| formula | case | method | remark | total electron-impact ionization cross section at 70 eV [Å²] | total electron-impact ionization cross section at 100 eV [Å²] | total electron-impact ionization cross section at 200 eV [Å²] | total electron-impact ionization cross section at 500 eV [Å²] | total electron-impact ionization cross section at 1000 eV [Å²] |
|---|---|---|---|---|---|---|---|---|
| gaseous GeMe3(OiPr) | name: isopropoxytrimethylgermane | binary-encounter-Bethe (BEB) theory on Hartree-Fock orbitals with an ωB97M-V threshold | not checked against measurements | 21.2 | 20.8 | 16.5 | 9.66 | 5.85 |
| gaseous SbBr3 | name: antimony tribromide | binary-encounter-Bethe (BEB) theory on Hartree-Fock orbitals with an ωB97M-V threshold | not checked against measurements | 15.6 | 14.5 | 10.7 | 5.94 | 3.51 |
| gaseous In(CF3) | name: (trifluoromethyl)indium | binary-encounter-Bethe (BEB) theory on Hartree-Fock orbitals with an ωB97M-V threshold | not checked against measurements | 7.93 | 8.32 | 7.50 | 4.95 | 3.17 |
| gaseous Pt(OH) | name: hydroxoplatinum | binary-encounter-Bethe (BEB) theory on Hartree-Fock orbitals with an ωB97M-V threshold | not checked against measurements; Hartree-Fock's electronic state may differ from DFT's | 8.03 | 7.98 | 6.63 | 4.06 | 2.51 |
| gaseous SnMe3(OMe) | name: methoxotrimethyltin | binary-encounter-Bethe (BEB) theory on Hartree-Fock orbitals with an ωB97M-V threshold | not checked against measurements | 16.9 | 16.4 | 13.0 | 7.56 | 4.57 |
| gaseous PBr2 | name: phosphorus dibromide | binary-encounter-Bethe (BEB) theory on Hartree-Fock orbitals with an ωB97M-V threshold | not checked against measurements | 11.2 | 10.4 | 7.73 | 4.30 | 2.55 |
| gaseous Rh(thd)(CO)2 | name: dicarbonyl(2,2,6,6-tetramethyl-3,5-heptanedionato)rhodium | binary-encounter-Bethe (BEB) theory on Hartree-Fock orbitals with an ωB97M-V threshold | not checked against measurements; Hartree-Fock's electronic state may differ from DFT's | 37.9 | 37.9 | 31.3 | 18.9 | 11.6 |
| gaseous CrH2 | name: chromium dihydride | binary-encounter-Bethe (BEB) theory on Hartree-Fock orbitals with an ωB97M-V threshold | not checked against measurements; its ionization threshold is unsure; Hartree-Fock's electronic state may differ from DFT's | 5.29 | 5.03 | 3.99 | 2.42 | 1.49 |
| gaseous GaMe2(OAc) | name: (acetato)dimethylgallium | binary-encounter-Bethe (BEB) theory on Hartree-Fock orbitals with an ωB97M-V threshold | not checked against measurements | 15.0 | 15.1 | 12.5 | 7.73 | 4.82 |
| gaseous PtI | name: platinum monoiodide | binary-encounter-Bethe (BEB) theory on Hartree-Fock orbitals with an ωB97M-V threshold | not checked against measurements; its ionization threshold is unsure; Hartree-Fock's electronic state may differ from DFT's | 12.0 | 11.3 | 8.63 | 4.97 | 2.99 |
| gaseous CI2 | name: diiodomethylene | binary-encounter-Bethe (BEB) theory on Hartree-Fock orbitals with an ωB97M-V threshold | not checked against measurements | 12.0 | 11.0 | 8.08 | 4.46 | 2.63 |
| gaseous SiCl4(PMe3) | name: tetrachloro(trimethylphosphine)silicon | binary-encounter-Bethe (BEB) theory on Hartree-Fock orbitals with an ωB97M-V threshold | not checked against measurements | 26.5 | 25.5 | 19.7 | 11.3 | 6.80 |